DFT results

crystal & system & functional & remark & average binding energy per F with μ_F = E(HF, g) − ½ E(H2, g), negative if exothermic [eV] \\
\hline
layer of F atoms adsorbed on the (110) surface of Mo3Si terminated by Si & 10.3 F atoms per nm² & r²SCAN+rVV10 on rescaled rev-vdW-DF2 geometries & the same calculation in rev-vdW-DF2 missed its lab check on pure metals; metastable, as a structure with another adatom moved lies lower & -1.05 \\